a-HfO₂ with a surface OH coverage of 6.7 per nm², reaction C2H5S* + H2O → EtSH + OH* at a full inhibitor layer of ethanethiol (bound by EtSH + OH* → C2H5S* + H2O; 3.3 per nm²), in-plane cell area 1.19 nm², pressure of the gas 10 Pa | transition-state theory on HSE06-D3(BJ)//r2SCAN+rVV10 (remark: r2SCAN+rVV10 missed its lab check on layers' densities and losses; one patch of a glass that a learned potential made; the reference surface relaxed to a lower form; the saddle may be that of another motion) | log10 of the net rate per site in s⁻¹ at 150 °C, ignoring competing reactions: -1.0 | log10 of the net rate per site in s⁻¹ at 250 °C, ignoring competing reactions: -0.8 | log10 of the net rate per site in s⁻¹ at 350 °C, ignoring competing reactions: -0.7 | log10 of the net rate per site in s⁻¹ at 450 °C, ignoring competing reactions: -0.6